Computed values

With r²SCAN, we obtain for monoclinic Ni2Cu5Zn2 [Cm, No. 8] a d_NN(Cu–Cu) of 2.51 angstrom, a nearest-neighbour bond length d(Ni–Zn) of 2.51 angstrom and a nearest-neighbour bond length d(Cu–Zn) of 2.52 angstrom.